First-principles data

## orthorhombic Ta₂CoAl intermetallic (Pmmm, No. 47)
PET-OMat-S (machine-learned potential) results
formation energy: -0.1 eV per atom

## hexagonal Ni₂In (P6₃/mmc, No. 194)
PW91 results
formation energy: 0.1 eV per atom